Calculated properties

Q: What does r²SCAN+U give for Ca1 Mn3 O12 Sr3 Ti1 (Pma2)?
A: The shortest Mn–O bond length is 1.87 Å, the shortest Ti–O bond length is 1.92 Å, the shortest Ca–O bond length is 2.47 Å and the shortest Sr–O bond length is 2.55 Å.

Task: estimate the DFT (r2SCAN) result for Al3 Si2 Y2 (C2/m).
Answer: V<sub>zz</sub>(Y) -2.48 ×10²¹ V/m², asymmetry parameter η of the Y EFG tensor 0.69, V<sub>zz</sub>(Si) 2.02 ×10²¹ V/m² and asymmetry parameter η of the Si EFG tensor 0.60